| Compound | Symmetry | Theory | Electronic DOS at the Fermi energy [per eV per atom] |
|---|---|---|---|
| Ag2Ti3 | I4/mmm, No. 139 | r2SCAN meta-GGA | 0.72 |
| ZrPd12In3 | P4/mmm | r2SCAN meta-GGA | 0.56 |
| Au4Ba3 | Cmcm, No. 63 | r2SCAN meta-GGA | 0.62 |
| BPd2Pt | Imm2, No. 44 | r2SCAN meta-GGA | 0.35 |
| Ga2HfPd8 | C2/m, No. 12 | r2SCAN meta-GGA | 0.43 |
| La11Ni4Ag9 | Cmmm | r2SCAN meta-GGA | 0.85 |
| Ag6Zn2Ga3 | R-3m | r2SCAN meta-GGA | 0.27 |
| Al2Pd4Zn3 | C2/m, No. 12 | r2SCAN meta-GGA | 0.26 |
| Ca2InNSn | P4/mmm, No. 123 | r2SCAN meta-GGA | 0.30 |
| InNTiZr2 | P4/mmm, No. 123 | r2SCAN meta-GGA | 0.35 |
| Ga3La3Pd8 | C2/m, No. 12 | r2SCAN meta-GGA | 0.40 |
| tetragonal pentatantalum trisilicide | - | r2SCAN meta-GGA | 0.42 |
| V4CH3 | R-3m, No. 166 | r2SCAN meta-GGA | 0.57 |
| Mg2Rh5Si2Sn | P4/mbm, No. 127 | r2SCAN meta-GGA | 0.24 |
| Cl10NaPu4 | I4/m, No. 87 | r²SCAN+U | 0.82 |
| B2CaPd6PtSr2 | R-3m, No. 166 | r2SCAN meta-GGA | 0.17 |